Calculated properties

formula; case; functional; remark; result
isolated system of one neutral selenium atom and one neutral platinum atom; lowest electronic state found, relative to the separate atoms; scalar-relativistic r²SCAN; "not checked against measurements; lacks spin-orbit coupling, which matters here"; "interaction energy (1.8 Å apart) -1.119 eV; interaction energy (2 Å apart) -3.837 eV"
isolated system of one neutral lithium atom and one neutral beryllium atom; lowest electronic state found, relative to the separate atoms; scalar-relativistic CCSD(T); not checked against measurements; "interaction energy (0.05 Å apart) 2667.6 eV; interaction energy (0.07 Å apart) 1734.1 eV; interaction energy (0.1 Å apart) 1069.9 eV; interaction energy (0.125 Å apart) 779.1 eV; interaction energy (0.15 Å apart) 596.1 eV; interaction energy (0.2 Å apart) 382.3 eV"
isolated system of one neutral beryllium atom and one neutral strontium atom; lowest electronic state found, relative to the separate atoms; scalar-relativistic PBE0; not checked against measurements; "interaction energy (0.35 Å apart) 960.2 eV; interaction energy (0.4 Å apart) 691.4 eV; interaction energy (0.45 Å apart) 505.9 eV; interaction energy (0.5 Å apart) 377.9 eV; interaction energy (0.6 Å apart) 224.9 eV; interaction energy (0.7 Å apart) 143.4 eV"
isolated system of one neutral zirconium atom and one neutral cadmium atom; lowest electronic state found, relative to the separate atoms; scalar-relativistic ωB97M-V; not checked against measurements; "interaction energy (0.7 Å apart) 955.2 eV; interaction energy (0.8 Å apart) 567.6 eV; interaction energy (0.9 Å apart) 343.5 eV; interaction energy (1 Å apart) 215.2 eV; interaction energy (1.1 Å apart) 139.2 eV; interaction energy (1.2 Å apart) 92.21 eV"
an isolated pair of neutral Tc and Ag atoms; lowest electronic state found, relative to the separate atoms; scalar-relativistic LDA; not checked against measurements; interaction energy (2.4 Å apart) -2.083 eV
isolated system of one neutral phosphorus atom and one neutral copper atom; lowest electronic state found, relative to the separate atoms; scalar-relativistic ωB97M-V; not checked against measurements; "interaction energy (1.1 Å apart) 35.25 eV; interaction energy (1.2 Å apart) 21.91 eV; interaction energy (1.3 Å apart) 13.24 eV; interaction energy (1.4 Å apart) 7.485 eV; interaction energy (1.5 Å apart) 3.669 eV; interaction energy (1.6 Å apart) 1.176 eV"
an isolated pair of neutral Ti and Tl atoms; lowest electronic state found, relative to the separate atoms; scalar-relativistic LDA; not checked against measurements; "interaction energy (0.3 Å apart) 9964.8 eV; interaction energy (0.35 Å apart) 6668.7 eV; interaction energy (0.4 Å apart) 4568.9 eV; interaction energy (0.45 Å apart) 3223.9 eV; interaction energy (0.5 Å apart) 2343.4 eV; interaction energy (0.6 Å apart) 1308.0 eV"
isolated system of one neutral magnesium atom and one neutral sulfur atom; lowest electronic state found, relative to the separate atoms; scalar-relativistic ωB97M-V; not checked against measurements; "interaction energy (0.125 Å apart) 9830.4 eV; interaction energy (0.15 Å apart) 7233.4 eV; interaction energy (0.2 Å apart) 4238.1 eV; interaction energy (0.25 Å apart) 2663.3 eV; interaction energy (0.3 Å apart) 1779.5 eV; interaction energy (0.35 Å apart) 1257.5 eV"
isolated system of one neutral germanium atom and one neutral palladium atom; lowest electronic state found, relative to the separate atoms; scalar-relativistic LDA; not checked against measurements; "interaction energy (1.3 Å apart) 34.92 eV; interaction energy (1.4 Å apart) 19.68 eV; interaction energy (1.5 Å apart) 10.12 eV; interaction energy (1.6 Å apart) 4.127 eV; interaction energy (1.8 Å apart) -1.852 eV; interaction energy (2 Å apart) -3.831 eV"
an isolated pair of neutral Cu and As atoms; lowest electronic state found, relative to the separate atoms; scalar-relativistic CCSD(T); not checked against measurements; "interaction energy (1.2 Å apart) 36.17 eV; interaction energy (1.3 Å apart) 21.91 eV; interaction energy (1.4 Å apart) 12.95 eV; interaction energy (1.5 Å apart) 7.222 eV; interaction energy (1.6 Å apart) 3.552 eV; interaction energy (1.8 Å apart) -0.236 eV"
isolated system of one neutral magnesium atom and one neutral yttrium atom; lowest electronic state found, relative to the separate atoms; scalar-relativistic PBE0; not checked against measurements; "interaction energy (1.8 Å apart) 6.705 eV; interaction energy (2 Å apart) 3.673 eV; interaction energy (2.2 Å apart) 1.887 eV; interaction energy (2.4 Å apart) 0.853 eV; interaction energy (2.6 Å apart) 0.310 eV; interaction energy (2.8 Å apart) 0.081 eV"
isolated system of one neutral cobalt atom and one neutral silver atom; lowest electronic state found, relative to the separate atoms; scalar-relativistic Hartree-Fock; not checked against measurements; interaction energy (2.2 Å apart) 0.806 eV
an isolated pair of neutral Ni and Sr atoms; lowest electronic state found, relative to the separate atoms; scalar-relativistic LDA; not checked against measurements; interaction energy (2 Å apart) -2.822 eV
isolated system of one neutral hafnium atom and one neutral osmium atom; lowest electronic state found, relative to the separate atoms; scalar-relativistic r²SCAN; "not checked against measurements; lacks spin-orbit coupling, which matters here"; "interaction energy (1.8 Å apart) -2.959 eV; interaction energy (2 Å apart) -5.063 eV"
an isolated pair of neutral Cr and Ir atoms; lowest electronic state found, relative to the separate atoms; scalar-relativistic LDA; not checked against measurements; "interaction energy (0.3 Å apart) 10190.5 eV; interaction energy (0.35 Å apart) 6777.7 eV; interaction energy (0.4 Å apart) 4605.1 eV; interaction energy (0.45 Å apart) 3217.5 eV; interaction energy (0.5 Å apart) 2312.5 eV; interaction energy (0.6 Å apart) 1259.2 eV"
isolated system of one neutral arsenic atom and one neutral rhenium atom; lowest electronic state found, relative to the separate atoms; scalar-relativistic MP2; "not checked against measurements; lacks spin-orbit coupling, which matters here"; "interaction energy (1 Å apart) 190.5 eV; interaction energy (1.1 Å apart) 120.8 eV; interaction energy (1.2 Å apart) 77.54 eV; interaction energy (1.3 Å apart) 49.69 eV; interaction energy (1.4 Å apart) 31.12 eV; interaction energy (1.5 Å apart) 18.18 eV"
isolated system of one neutral bromine atom and one neutral lutetium atom; lowest electronic state found, relative to the separate atoms; scalar-relativistic CCSD(T); "not checked against measurements; less sure, as one determinant describes the pair poorly"; "interaction energy (1.1 Å apart) 129.5 eV; interaction energy (1.2 Å apart) 85.39 eV"
isolated system of one neutral hydrogen atom and one neutral chlorine atom; lowest electronic state found, relative to the separate atoms; scalar-relativistic PBE0; not checked against measurements; "interaction energy (0.25 Å apart) 285.5 eV; interaction energy (0.3 Å apart) 202.4 eV; interaction energy (0.35 Å apart) 148.0 eV; interaction energy (0.4 Å apart) 109.5 eV; interaction energy (0.45 Å apart) 81.01 eV; interaction energy (0.5 Å apart) 59.64 eV"
isolated system of one neutral oxygen atom and one neutral technetium atom; lowest electronic state found, relative to the separate atoms; scalar-relativistic PBE0; not checked against measurements; "interaction energy (0.45 Å apart) 937.3 eV; interaction energy (0.5 Å apart) 695.6 eV; interaction energy (0.6 Å apart) 384.9 eV; interaction energy (0.7 Å apart) 208.4 eV; interaction energy (0.8 Å apart) 112.6 eV; interaction energy (0.9 Å apart) 60.79 eV"
isolated system of one neutral potassium atom and one neutral cadmium atom; lowest electronic state found, relative to the separate atoms; scalar-relativistic ωB97M-V; not checked against measurements; "interaction energy (0.25 Å apart) 9513.1 eV; interaction energy (0.3 Å apart) 6353.2 eV; interaction energy (0.35 Å apart) 4298.7 eV; interaction energy (0.4 Å apart) 3012.0 eV; interaction energy (0.45 Å apart) 2182.6 eV; interaction energy (0.5 Å apart) 1623.8 eV"
isolated system of one neutral helium atom and one neutral molybdenum atom; lowest electronic state found, relative to the separate atoms; scalar-relativistic r²SCAN; not checked against measurements; "interaction energy (2.2 Å apart) 0.380 eV; interaction energy (2.4 Å apart) 0.238 eV; interaction energy (2.6 Å apart) 0.150 eV; interaction energy (2.8 Å apart) 0.094 eV; interaction energy (3 Å apart) 0.058 eV"
isolated system of one neutral manganese atom and one neutral lead atom; lowest electronic state found, relative to the separate atoms; scalar-relativistic r²SCAN; not checked against measurements; "interaction energy (0.35 Å apart) 7427.9 eV; interaction energy (0.4 Å apart) 5068.1 eV; interaction energy (0.45 Å apart) 3584.2 eV; interaction energy (0.5 Å apart) 2601.6 eV; interaction energy (0.6 Å apart) 1412.3 eV; interaction energy (0.7 Å apart) 793.5 eV"
isolated system of one neutral lithium atom and one neutral rhodium atom; lowest electronic state found, relative to the separate atoms; scalar-relativistic LDA; not checked against measurements; "interaction energy (1.4 Å apart) 0.855 eV; interaction energy (1.5 Å apart) -0.090 eV; interaction energy (1.6 Å apart) -0.798 eV; interaction energy (1.8 Å apart) -1.794 eV; interaction energy (2 Å apart) -2.317 eV"
isolated system of one neutral technetium atom and one neutral lutetium atom; lowest electronic state found, relative to the separate atoms; scalar-relativistic MP2; not checked against measurements; "interaction energy (0.4 Å apart) 6986.7 eV; interaction energy (0.45 Å apart) 4890.4 eV; interaction energy (0.5 Å apart) 3428.9 eV; interaction energy (0.6 Å apart) 1785.6 eV; interaction energy (0.7 Å apart) 1004.7 eV; interaction energy (0.8 Å apart) 583.1 eV"